Ti(cyclo[CCHCHCHCH])(N(CH3)2)3 adsorbed on Si-terminated C49-TiSi2(021) (axes a < c < b) was studied in rev-vdW-DF2 (remark: this method missed its lab check), where its formation energy (against Ti(s), CH4(g), NH3(g) and H2(g)) equals 8.04 eV.
Within GGA-PBEsol, C15 TiCr₂ (structure optimized with r2SCAN) is found to have a product ρλ of resistivity and mean free path (constant mean free path) of 12.4 ×10⁻¹⁶ Ω m².
An In atom (bonded to 4 O at 2.00 to 2.14 Å) in reduced-density amorphous InGaZnO₄ (ρ = 5.24 g cm⁻³) (defect-free, melt-quenched sample 7) was studied in r2SCAN with semicore states (remark: such values missed their lab check, which had only other elements; a learned potential made the glass), where its quadrupole coupling C_Q of ¹¹⁵In equals 323 MHz.
the reaction MoCl₃Br₂(g) + e⁻ → MoCl₃Br⁺(g) + Br(g) + 2e⁻ was studied in B2GP-PLYP-D3(BJ)//ωB97X-D3(BJ) (remark: not checked against measurements), where its thermochemical threshold energy at 0 K equals 9.98 eV.